Computed values

Task: estimate the PBEsol ΔSCF on r²SCAN+rVV10 geometries result for a Ga atom (in C2H6Ga; bonded to 2 C, and to 2 O of the surface) of the adsorbed product of the step GaMe3 → GaMe2* + Me* on bare (10$\bar{1}$0) facet of hexagonal wurtzite ZnO (surface coverage 0.75 nm⁻²) (remark: not checked against measurements; the product may have lower forms).
Answer: ΔE$_{B}$(Ga 2p3/2) with Ga bonded to 3 C in gas-phase GaMe3 as zero -0.91 eV

Q: What does r²SCAN ΔSCF on r²SCAN+rVV10 geometries give for a surface Ga atom (bonded to 3 O, and to O of the adsorbate; 0.2 Å below the adsorbate-free surface's top heavy atom) beside intact adsorbed MoO2Cl2 on bare β-Ga2O3(010) (coverage 0.73 per nm²) (remark: its lab check passed, but had no case like this; the surface is metastable, as it has a lower form; at best metastable, as a reacted form is lower)?
A: The Ga 2p3/2 CLS relative to the substrate component is -0.39 eV, the initial-state Ga 2p3/2 chemical shift referenced to the substrate signal is -0.35 eV and the screening component of the substrate-referenced gallium 2p3/2 binding-energy shift is -0.04 eV.

Task: estimate the PBEsol ΔSCF on r²SCAN+rVV10 geometries result for a surface Ga atom (bonded to 3 N, and to C of the adsorbate; 0.1 Å above the adsorbate-free surface's top heavy atom) beside reacted AlMe2(OiPr) (split into C4H10AlO (on Ga and N) and CH3 (on Ga)) on bare GaN (10$\bar{1}$0) substrate (surface coverage 1.01 nm⁻²) (remark: its lab check passed, but had no case like this; other products may be lower).
Answer: Ga 2p3/2 CLS relative to the substrate component -0.05 eV

Q: What does HSE06 ΔSCF on r²SCAN+rVV10 geometries give for a surface Ga atom (bonded to 4 O, and to O of the adsorbate; 2.3 Å below the adsorbate-free surface's top heavy atom) beside the adsorbed product of the step O-GaEt2* + H2O → O-GaEt(OH)* + C2H6 (earlier: GaEt3 binds at O-H and loses Et as C2H6) on amorphous InGaZnO$_{4}$ surface with OH at an areal density of 6.9 nm⁻² (surface coverage 0.86 nm⁻²) (remark: its lab check passed, but had no case like this; one small patch, and a learned potential made the glass; the surface is metastable, as it has a lower form; the product may have lower forms)?
A: The Ga 2p3/2 CLS relative to the substrate component is 0.26 eV.

Q: What does r²SCAN ΔSCF on r²SCAN+rVV10 geometries give for a surface Ga atom (bonded to 3 As, and to N of the adsorbate; 0.2 Å below the adsorbate-free surface's top heavy atom) beside intact adsorbed SiMe2(NMe2)2 on bare GaAs (110) substrate (surface coverage 0.74 nm⁻²) (remark: its lab check passed, but had no case like this)?
A: The Ga 2p3/2 CLS relative to the substrate component is 0.10 eV, the initial-state Ga 2p3/2 chemical shift referenced to the substrate signal is -0.17 eV and the screening component of the substrate-referenced gallium 2p3/2 binding-energy shift is 0.27 eV.

Task: estimate the r²SCAN ΔSCF on r²SCAN+rVV10 geometries result for a Ga atom (in C4H10Ga; bonded to 2 C, and to 2 O of the surface) of the adsorbed product of the step O-H* + GaEt3 → O-GaEt2* + C2H6 on monoclinic HfO$_{2}$($\bar{1}$11) hydroxylated to 2.3 bridged and 2.3 terminal OH groups/nm² (surface coverage 0.76 nm⁻²) (remark: not checked against measurements; the product may have lower forms).
Answer: Ga 2p3/2 BE shift relative to Ga with 3 C neighbors in free GaEt3 molecules -0.99 eV, initial-state part of the Ga 2p3/2 shift (relative to Ga bonded to 3 C in gaseous GaEt3) -0.10 eV and final-state (screening) part of the Ga 2p3/2 shift (relative to Ga bonded to 3 C in gaseous GaEt3) -0.89 eV

Task: estimate the PBEsol ΔSCF on r²SCAN+rVV10 geometries result for a surface Ga atom (bonded to 3 As, and to As of the adsorbate; 0.6 Å below the adsorbate-free surface's top heavy atom) beside intact adsorbed AsH3 on bare In$_{0.5}$Ga$_{0.5}$As (110) substrate (surface coverage 0.69 nm⁻²) (remark: its lab check passed, but had no case like this; the alloy is an ordered stand-in).
Answer: Ga 2p3/2 CLS relative to the substrate component 0.12 eV